DFT results

| Crystal | Space group | Case | Functional | Result |
|---|---|---|---|---|
| molybdenum diarsenide | #194 | at the lattice parameters of CrAs2 | r2SCAN-L | density of electronic states g(E) within roughly 0.2 eV on either side of the Fermi level 0.154 states/eV per atom |
| Ti3Zn6SiGe2 | #12 | - | DFT (r2SCAN) | ΔHf -0.3 eV atom⁻¹ |